Calculated properties

[r²SCAN] Ga3AlP4 (P-43m), Sc on Ga's site, an ordered alloy: Q_Bader(Sc), q = 0 = 1.73 e
[rev-vdW-DF2] CH₃C adsorbate on Al/Cu-terminated θ-phase CuAl₂(101): net adsorbate charge (Bader partitioning of the electron density) = -1.53 e, work function change upon adsorption at one adsorbate per 1.41 nm² = -0.12 eV, highest harmonic wavenumber of the adsorbate = 2962 cm⁻¹
[ωB97M-V/SMD//B3LYP-D4] intermediate in the aqueous cleavage of the Si-O bond of Si(OH)3-OSi(CH3)3 (a cluster model of a silylated oxide or low-k film) by HF2⁻, 3 further explicit waters, etchant at 1 mol/L, associative path; at this point: adduct: Si(central)–O(leaving) Wiberg index = 0.42, IAO partial charge of the central Si = 1.91 e, leaving-oxygen IAO charge = -0.86 e, Si-F WBO (newly formed bond) = 0.50
[r2SCAN+rVV10] non-crystalline HfO₂, reaction Hf-O + H2S → Hf-SH + H-O of one molecule with one Hf-O bond, in the product formed at one 2.12 Å bond chosen for its low-lying saddle point, between the attacked Hf (bonded to 7 O) and the leaving O (bonded to 3 Hf, at 103° and 141° to the bond) (remark: a learned potential made the glass; other bonds change too; the attacked bond doesn't fully break): Hf–O distance (attacked atom to leaving atom) = 2.36 angstrom, Hf(attacked)–S(molecule) distance = 2.58 angstrom, r(S_mol···H_transferred) = 4.01 angstrom, leaving O–transferred H separation = 0.98 angstrom
[r²SCAN] TiO2 (P42/mnm), rutile-type structure, in shear on (001) along [010], other stresses relaxed (remark: past the first instability in r2SCAN): change in volume when sheared to 24.5% strain = -1.6 %, change in volume when sheared to 28% strain = -2.3 %, change in volume when sheared to 31.5% strain = -3.7 %, change in volume when sheared to 33.2% strain = -5.1 %
[RPBE//rev-vdW-DF2] C₂H₅* → CH₃CH* + H* on Hf/N-terminated HfN(100) (remark: not checked against measurements): reaction energy at infinite separation of the adsorbed species = 0.81 eV
[r²SCAN] non-crystalline In–Ga–Zn oxide with [In]:[Ga]:[Zn] = 1:4:1, O atom (bonded to 2 Ga and 2 Zn; 3.05 Å from the defect) at an O vacancy holding one H (charge +1; as H on metal; the missing O was bonded to 1 In, 2 Ga and 1 Zn; nearest metals Ga at 1.8 Å, In at 2.3 Å, Ga at 2.8 Å, Zn at 2.9 Å and Zn at 3.2 Å) (remark: such values missed their lab check; a learned potential made the glass): NQCC C_Q for ¹⁷O = 4.10 MHz, electric field gradient asymmetry parameter = 0.61
[HSE06-D3(BJ)//r2SCAN+rVV10] clean AlAs(001)-c(4×4)β, neutral Zn atom on Al's site, 1.28 nm² cell (remark: r2SCAN+rVV10 missed its lab check; a carrier lies partly on the slab's underside; its electronic state is in doubt; may include the trapping of the dopant's carrier): E_seg from atomic layer 9 to atomic layer 3 (negative if favourable) = -0.68 eV, E_seg (atomic layer 9 → 5, negative = favorable) = -0.16 eV, E_seg (atomic layer 9 → 7, negative = favorable) = -0.02 eV
[r²SCAN] non-crystalline In–Ga–Zn oxide with [In]:[Ga]:[Zn] = 2:1:3, In atom (bonded to 6 O; 3.75 Å from the defect) at an O vacancy holding one H (charge -1; as H on metal; the missing O was bonded to 2 In and 2 Zn; nearest metals In at 2.2 Å, In at 2.3 Å, Zn at 2.4 Å, Ga at 2.9 Å and Zn at 3.0 Å) (remark: such values missed their lab check, which had only other elements; a learned potential made the glass; it may ionize in a larger cell; metals trap two of the electrons, and in HSE06 such forms are almost never as stable as charge +1; the sign means little, as η is near 1): ¹¹⁵In C_Q = -211 MHz, electric field gradient asymmetry parameter = 1
[r2SCAN+rVV10] F on S's site in free-standing monolayer PdS2 (pentagonal) (remark: the carrier is lower when delocalised; such values missed their lab check): charge-state transition level (+/0) referenced to the VBM = -1.35 eV, charge-state transition level (+/0) under the CBM = 2.78 eV, absolute (+1/0) transition level (vacuum level = 0) = -7.10 eV
[r2SCAN on HSE06 geometries] zircon-type HfSiO₄, point defect Cu_Hf, charge 0, spin 3/2, about Cs symmetry, nucleus: Cu with 6 O at 1.98 to 2.18 Å, part of the defect and with the most spin (remark: transition-metal guests' couplings missed their lab check; a lower, rearranged state exists; the ground state is unsure; the orbital term is left out, and may be large): ⁶³Cu anisotropic hyperfine constant b (A∥ = a + 2b) = 10.4 MHz
[harmonic transition-state theory on rev-vdW-DF2] reaction NiCp(NO)* → Ni(cyclo[CCHCHCHCH])(NO)* + H* on Ni-terminated δ-Ni2Si(100) (axes b < a < c) (remark: this method missed its lab check on barriers; an adsorbate's ring lies on the surface, and has nearly left its metal): log₁₀ of the forward rate constant kf (s⁻¹) at 200 °C = 4.0, log₁₀ of the forward rate constant kf (s⁻¹) at 300 °C = 5.7, log₁₀ of the forward rate constant kf (s⁻¹) at 400 °C = 6.9, base-10 logarithm of the per-site reverse rate constant in s⁻¹ at 300 °C and unit coverages = 10.9
[CCSD(T)//ωB97X-D3(BJ)] the gas-phase dissociative electron attachment e⁻ + Ni(CO)2(CNMe) → Ni(CO)(CNMe)⁻ + CO, CNMe: methyl isocyanide (remark: not checked against measurements; some of this molecule's thresholds have a large triples correction; spin-contaminated): thermochemical threshold at 0 K = 1.22 eV
[LDA on PBEsol geometries] Cu (Fm-3m), randomly placed Ag atoms on Cu sites, 5.8 per 100 lattice sites: electronic density of states at the Fermi energy, N(EF) = 0.30 states/(eV atom)
[r²SCAN] additional C atom in a-Ta₅₀Si₂₀N₃₀, one periodic cell, energetically preferred site, d(Ta) = 2.11, 2.11, 2.19, 2.25, 2.43, 2.44 Å, ZPE-uncorrected (remark: not checked against measurements; a learned potential made the glass): heat of solution per atom at the most favorable site, relative to diamond = -0.65 eV
[RPBE on r2SCAN+rVV10 geometries] single Nb atom on freestanding 1H-MoSe₂ monolayer with one Se vacancy in the top Se layer (remark: the same calculation in r2SCAN+rVV10 missed its lab check; the highest hop lies on one face, not in the crossing): energy of the transition state for crossing the sheet, with the free atom as zero = -1.25 eV, saddle-point energy for permeation through the sheet, relative to an adatom on the pristine sheet = 0.45 eV